DFT results

Au$_{2}$In$_{2}$SeS$_{3}$ [C2, #5] by DFT-PBEsol => electron effective mass 0.40 m_e
HfSiO4 [Fmmm] by DFT (r2SCAN) => electron effective mass 0.76 m_e